1. CuTiW₂ (R3m, No. 160), in the TiCuAl₂ lattice: DFT-PBEsol mean nearest-neighbor separation 2.670 Å, average distance from the W site to its 12 nearest neighbors 2.789 Å
2. InLa₆Mg (P4/mmm, No. 123), in the MgLa₆Al lattice: DFT-PBEsol mean nearest-neighbor separation 3.486 Å, average distance from the In site to its 12 nearest neighbors 3.487 Å
3. Mo₃S₆Se₂Ti, isolated sheet, +1% in-plane biaxial strain: DFT-PBE mean nearest-neighbor separation 2.441 Å, z_max − z_min of the atomic positions 3.230 Å, minimum first-shell coordination distance d_min of Mo 2.416 Å, longest Mo–neighbour distance in the first coordination sphere 2.559 Å
4. GePt₂Si (Pmc2₁, No. 26), sheared by +2.25% between the [001] and [100] axes: DFT-PBEsol mean nearest-neighbor separation 2.431 Å, minimum first-shell coordination distance d_min of Ge 2.486 Å, longest Ge–neighbour distance in the first coordination sphere 2.963 Å
5. bismuth sulfide, isolated sheet, +3.6% in-plane biaxial strain: DFT-PBEsol mean nearest-neighbor separation 2.794 Å, z_max − z_min of the atomic positions 6.314 Å, minimum first-shell coordination distance d_min of S 2.746 Å, longest S–neighbour distance in the first coordination sphere 2.985 Å
6. alpha-NaOH (Cmcm), -4.5% uniaxial strain along [010], other dimensions held: DFT-PBE mean nearest-neighbor separation 1.417 Å, minimum first-shell coordination distance d_min of Na 2.306 Å, longest Na–neighbour distance in the first coordination sphere 2.446 Å
7. aluminum chloride (C2/m, No. 12), +1% strain along [010], no Poisson relaxation: PBE+D3(BJ) mean nearest-neighbor separation 2.330 Å, minimum first-shell coordination distance d_min of Cl 2.328 Å, longest Cl–neighbour distance in the first coordination sphere 2.336 Å
8. SSe₃Zr₂ (P3m1, No. 156), in the Sn₂SSe₃ lattice: PBE+D3(BJ) mean nearest-neighbor separation 2.660 Å, average distance from the Zr site to its 6 nearest neighbors 2.672 Å
9. AlB₂P₆Sb₃ (Cm, No. 8), in the Ga₃AlB₂P₆ lattice: DFT-PBE mean nearest-neighbor separation 2.183 Å, average distance from the Sb site to its 4 nearest neighbors 2.661 Å
10. AuGaSe2 (P3m1), on the lattice of AuScSe2: PBE+D3(BJ) mean nearest-neighbor separation 2.469 Å, average distance from the Ga site to its 7 nearest neighbors 3.024 Å
11. Ge₂Nb₃Si₂Zr (Pmm2, No. 25), under biaxial strain of +1.6% in the (001) plane, other dimensions fixed: DFT-PBEsol mean nearest-neighbor separation 2.671 Å, minimum first-shell coordination distance d_min of Nb 2.651 Å, longest Nb–neighbour distance in the first coordination sphere 3.252 Å
12. Mg₃O₄Zn (P3m1, No. 156), under biaxial strain of +3% in the (11-20) plane, other dimensions fixed: DFT-PBEsol mean nearest-neighbor separation 2.012 Å, minimum first-shell coordination distance d_min of O 2.003 Å, longest O–neighbour distance in the first coordination sphere 2.037 Å
13. cubic perovskite barium zirconate, sheared by +1.5% between the [001] and [110] axes: DFT-PBE mean nearest-neighbor separation 2.284 Å, minimum first-shell coordination distance d_min of Zr 2.112 Å, longest Zr–neighbour distance in the first coordination sphere 2.112 Å
14. ZrW2 (Fd-3m), +2.4% uniaxial strain along [111], other dimensions held: DFT-PBEsol mean nearest-neighbor separation 2.841 Å, minimum first-shell coordination distance d_min of W 2.679 Å, longest W–neighbour distance in the first coordination sphere 2.722 Å
15. Ag₂BaSe₄Ti (I222, No. 23), under biaxial strain of -3% in the (010) plane, other dimensions fixed: DFT-PBEsol mean nearest-neighbor separation 2.531 Å, minimum first-shell coordination distance d_min of Se 2.384 Å, longest Se–neighbour distance in the first coordination sphere 2.515 Å
16. bismuth oxyfluoride (R-3m, No. 166), under biaxial strain of -3.6% in the (0001) plane, other dimensions fixed: DFT-PBEsol mean nearest-neighbor separation 2.337 Å, minimum first-shell coordination distance d_min of Bi 2.279 Å, longest Bi–neighbour distance in the first coordination sphere 2.653 Å
17. S₂Te₂VW, isolated sheet, +3% in-plane biaxial strain: DFT-PBE mean nearest-neighbor separation 2.513 Å, z_max − z_min of the atomic positions 3.215 Å, minimum first-shell coordination distance d_min of W 2.413 Å, longest W–neighbour distance in the first coordination sphere 2.436 Å
18. cadmium selenide (F-43m, No. 216), in the CdS lattice: DFT-PBEsol mean nearest-neighbor separation 2.523 Å, average distance from the Se site to its 4 nearest neighbors 2.523 Å
19. vanadium disulfide, isolated sheet, in the TaS₂ lattice: DFT-PBEsol mean nearest-neighbor separation 2.390 Å, z_max − z_min of the atomic positions 2.888 Å, average distance from the V site to its 6 nearest neighbors 2.390 Å
20. platinum diantimonide (Pa-3, No. 205), in the AuSb₂ lattice: DFT (LDA) mean nearest-neighbor separation 2.747 Å, average distance from the Pt site to its 6 nearest neighbors 2.747 Å
21. CIn₂Te (R3m, No. 160), +1.5% strain along [0001], no Poisson relaxation: DFT-PBE mean nearest-neighbor separation 2.394 Å, minimum first-shell coordination distance d_min of Te 2.829 Å, longest Te–neighbour distance in the first coordination sphere 3.270 Å
22. TiO2 (Pnma), +2.25% shear strain between [100] and [001]: DFT-PBEsol mean nearest-neighbor separation 1.825 Å, minimum first-shell coordination distance d_min of O 1.767 Å, longest O–neighbour distance in the first coordination sphere 1.978 Å
23. InNi₂Sb (Pmn2₁, No. 31), -3% strain along [010], no Poisson relaxation: DFT-PBEsol mean nearest-neighbor separation 2.536 Å, minimum first-shell coordination distance d_min of Sb 2.488 Å, longest Sb–neighbour distance in the first coordination sphere 2.598 Å
24. LiMnPO4 (Pnma), +2.4% biaxial strain in the (001) plane, other dimensions held: DFT-PBE mean nearest-neighbor separation 1.735 Å, minimum first-shell coordination distance d_min of P 1.542 Å, longest P–neighbour distance in the first coordination sphere 1.577 Å